Computed values

Hf₄BP₃ [Pm3̄m, cubic], pressure: 6 GPa / DFT (PBEsol) / V/N 16.0 Å3/atom
Pd₅Ni₄ [Immm, orthorhombic], nonmagnetic calculation / DFT (PBEsol) / V/N 12.8 Å3/atom
CrPd9Ag2 [P4/mmm], spins alternating (110) planes / DFT (r2SCAN) / V/N 15.1 Å3/atom
Au₃Zn₈ [C2/m, monoclinic] / HISS / V/N 15.0 Å3/atom
ZrScGa4 [P6/mmm] / BEEF-vdW / V/N 17.9 Å3/atom
MnCo₅Ga₂ [I4/mmm, tetragonal], under biaxial strain of -1% in the (110) plane / PET-OMat-S (machine-learned potential) / V/N 11.7 Å3/atom
NaLi₂AcP₂ [P3̄m1, trigonal] / mBEEF / V/N 19.8 Å3/atom
TaNbW2Co8 [P3m1] / DFT (r2SCAN) / V/N 12.0 Å3/atom